First-principles data

Al1 Co1 Fe1 O4 (P4122, no. 91) was studied in r2SCAN+U, where its magnetization equals 0.33 T. In the lab, Al1 Co1 Fe1 O4 (spinel, Fd-3m) shows a saturation moment per atom of 0.133 μB (0 K).
Ca1 Ga2 Ir1 Rh1 (P4/nmm, no. 129) was studied in r2SCAN, where its electronic DOS at the Fermi energy equals 0.35 per eV per atom.
Within r2SCAN, O4 Rb3 Rh2 (Cmcm, no. 63) is found to have an average net Bader charge per Rb atom of 0.83 e, an average net Bader charge per Rh atom of 0.89 e and an average net Bader charge per O atom of -1.07 e.
Au1 Cu5 Pt6 (Immm, no. 71) was studied in r2SCAN, where its Drude plasma frequency equals 5.59 eV, its v_F,rms equals 4.44 ×10⁵ m/s, its figure of merit ρ_0λ equals 8.52 ×10⁻¹⁶ Ω m², its lowest plasma frequency ω_p equals 5.22 eV, its largest principal value of ω_p equals 5.83 eV and its ρ_0λ along the best axis equals 7.70 ×10⁻¹⁶ Ω m².
Within r2SCAN, CaLaNi2Al4 (Amm2) is found to have an average net Bader charge per Ca atom of 1.35 e, an average net Bader charge per La atom of 1.32 e, an average net Bader charge per Ni atom of -2.91 e and an average net Bader charge per Al atom of 0.79 e.
Within r2SCAN, K1 O5 Pu1 V1 (C2/c, no. 15) is found to have a V–O nearest-neighbor distance of 1.71 Å, a Pu–O nearest-neighbor distance of 2.09 Å and a K–O nearest-neighbor distance of 2.61 Å.
Within r2SCAN + spin-orbit coupling, Pd1 Pt9 V2 (P4/mmm, no. 123) is found to have an orbital moment per V atom (M ∥ c) of 0.066 μB and a local orbital moment on V for spin quantisation along the a axis of 0.065 μB.
Within r2SCAN+rVV10, Cs2HgO2 (I4/mmm) is found to have an E_f of -1.20 eV per atom.